Computed values

r²SCAN gives NiZn5 (space group Amm2) an average QTAIM charge of Ni of -0.28 e and an average QTAIM charge of Zn of 0.06 e. r²SCAN predicts that Na2Er2B2TeO10 (space group P2_1/c) has an average QTAIM charge of Na of 0.89 e, an average QTAIM charge of Er of 2.26 e, an average QTAIM charge of B of 2.41 e, an average QTAIM charge of Te of 3.43 e and an average QTAIM charge of O of -1.46 e. r²SCAN gives ZrMoCr (space group Imma) an average QTAIM charge of Zr of 1.32 e, an average QTAIM charge of Mo of -1.05 e and an average QTAIM charge of Cr of -0.27 e. r²SCAN predicts that Ba4GdPd3O12 (space group C2/m) has an average QTAIM charge of Ba of 1.62 e, an average QTAIM charge of Gd of 2.11 e, an average QTAIM charge of Pd of 1.48 e and an average QTAIM charge of O of -1.08 e. r²SCAN gives Y11Ni4Ge6 (space group C2/m) an average QTAIM charge of Y of 1.51 e, an average QTAIM charge of Ni of -1.18 e and an average QTAIM charge of Ge of -1.98 e. r²SCAN predicts that MgRh4Sn2 (space group R-3m) has an average QTAIM charge of Mg of 1.61 e, an average QTAIM charge of Rh of -0.74 e and an average QTAIM charge of Sn of 0.67 e. r²SCAN predicts that LaAuZn3 (space group I4mm) has an average QTAIM charge of La of 1.62 e, an average QTAIM charge of Au of -1.24 e and an average QTAIM charge of Zn of -0.13 e. r2SCAN+rVV10 predicts that Y4ZnPTe2 (space group P2/m) has an average QTAIM charge of Y of 1.68 e, an average QTAIM charge of Zn of -1.83 e, an average QTAIM charge of P of -2.03 e and an average QTAIM charge of Te of -1.44 e. r2SCAN+rVV10 predicts that FrBr (space group Fm-3m) has an average QTAIM charge of Fr of 0.84 e and an average QTAIM charge of Br of -0.84 e. r2SCAN+rVV10 predicts that C18H14O (space group P-1) has an average QTAIM charge of C of 0.02 e, an average QTAIM charge of H of 0.05 e and an average QTAIM charge of O of -1.17 e. r²SCAN predicts that Y4MgRuZn2 (space group R-3m) has an average QTAIM charge of Y of 1.39 e, an average QTAIM charge of Mg of 0.39 e, an average QTAIM charge of Ru of -2.38 e and an average QTAIM charge of Zn of -1.80 e. r2SCAN+rVV10 gives Y8Bi3AsTe4 (space group R-3m) an average QTAIM charge of Y of 1.69 e, an average QTAIM charge of Bi of -1.78 e, an average QTAIM charge of As of -2.06 e and an average QTAIM charge of Te of -1.52 e. r2SCAN+U+rVV10 gives α-molybdenum trichloride (space group C2/m) an average QTAIM charge of Mo of 1.74 e and an average QTAIM charge of Cl of -0.58 e. r²SCAN gives Al9Si2O16(BO3) (space group Cm) an average QTAIM charge of Al of 2.59 e, an average QTAIM charge of Si of 3.34 e, an average QTAIM charge of B of 2.43 e and an average QTAIM charge of O of -1.71 e. r2SCAN+rVV10 predicts that FrCmSe2 (space group R-3m) has an average QTAIM charge of Fr of 0.78 e, an average Bader charge of Cm of 1.79 e and an average QTAIM charge of Se of -1.28 e. r2SCAN+rVV10 gives indium(III) telluride (In2Te3) (space group P2_1/c) an average QTAIM charge of In of 0.79 e and an average QTAIM charge of Te of -0.53 e. r²SCAN predicts that Zr6OS (space group R-3) has an average QTAIM charge of Zr of 0.57 e, an average QTAIM charge of O of -1.52 e and an average QTAIM charge of S of -1.90 e. r²SCAN predicts that SrMgAu11 (space group C2/m) has an average QTAIM charge of Sr of 1.51 e, an average QTAIM charge of Mg of 1.64 e and an average QTAIM charge of Au of -0.29 e. r²SCAN predicts that DyV6Sn6 (space group P6/mmm) has an average QTAIM charge of Dy of 1.42 e, an average QTAIM charge of V of 0.52 e and an average QTAIM charge of Sn of -0.76 e. r²SCAN gives CaZn4 (space group I4/mmm) an average QTAIM charge of Ca of 1.40 e and an average QTAIM charge of Zn of -0.35 e. r²SCAN gives potassium yttrium carbonate (KY(CO3)2) (space group C2/c) an average QTAIM charge of K of 0.89 e, an average QTAIM charge of Y of 2.35 e, an average QTAIM charge of C of 2.37 e and an average QTAIM charge of O of -1.33 e. r²SCAN predicts that Y6CuAl2 (space group P4_2/mnm) has an average QTAIM charge of Y of 1.10 e, an average QTAIM charge of Cu of -1.83 e and an average QTAIM charge of Al of -2.39 e. r2SCAN+U+rVV10 predicts that K4Cr3Cl10 (space group I4/mmm) has an average QTAIM charge of K of 0.88 e, an average QTAIM charge of Cr of 1.38 e and an average QTAIM charge of Cl of -0.77 e. r²SCAN predicts that Ti5NbIr6 (space group Immm) has an average QTAIM charge of Ti of 1.53 e, an average QTAIM charge of Nb of 1.00 e and an average QTAIM charge of Ir of -1.44 e.